r2SCAN+rVV10 gives a 2D form of V₂MgO₂F₈ (C2/m) (thickness of 3 layers) a cleavage energy of 0.17 J m-2.
rev-vdW-DF2 predicts that a 2D form of rhombohedral CrCl₃ (thickness of 2 layers) has a cleavage energy of 0.23 J m-2.
PET-OMAD-S+D3(BJ) (machine-learned potential) predicts that a 2D form of AsSeCl (P3m1) (thickness of 3 layers) has a cleavage energy of 0.51 J m-2.
vdW-DF-cx predicts that a 2D form of ZnLiCl₃ (C2/m) (thickness of 2 layers) has a cleavage energy of 0.28 J m-2.
r2SCAN+rVV10 gives a sheet of Pb2Bi2S5 (P-3m1) (1 layer) a cleavage energy of 0.28 J m-2.
r2SCAN+D3(BJ)-ATM+SOC gives a sheet of InS (R-3m) (3 layers) a cleavage energy of 0.23 J m-2.
rVV10 gives a 2D form of NbSe₂IBr (P-1) (thickness of 2 layers) a cleavage energy of 0.33 J m-2.
r2SCAN+D3(BJ) gives a sheet of ZrSeTe (P63mc) (2 layers) a cleavage energy of 0.34 J m-2.
r2SCAN+rVV10 predicts that a 2D form of PbAt₂ (R-3m) (thickness of 3 layers) has a cleavage energy of 0.21 J m-2.
rVV10 gives a 2D form of Sn₂CdO₂Br₂ (C2/m) (thickness of 2 layers) a cleavage energy of 0.38 J m-2.
r2SCAN+D3(BJ) predicts that a 2D form of ordered ZrSe₀.₅Te₁.₅ (Pm) (1-layer) has a cleavage energy of 0.35 J m-2.
rVV10 predicts that a sheet of In2SSeTe (Cm) (1 layer) has a cleavage energy of 0.33 J m-2.